- gamma′-TaCo3, Co-site Zr, substituted fraction x = 1/24: hybrid DFT (HSE06) energy of substitution 1.37 eV